DFT results

CsBr3F (space group P4/mmm)
functional: r2SCAN, for the best-conducting or the mean polarisation
lowest plasmon energy (best-conducting or mean polarization): 2.30 eV